{"compound": "Cd3Te2Se", "space_group": "Imm2", "method": "r2SCAN+rVV10", "calculated density [g/cm3]": 5.73, "formation energy ΔE_cp relative to the most competing phases [meV atom⁻¹]": 8, "atomization energy per atom [eV/atom]": 2.53}
{"compound": "Ti8O13", "space_group": "R-3", "method": "r2SCANh", "computed bandgap energy [eV]": 0.67}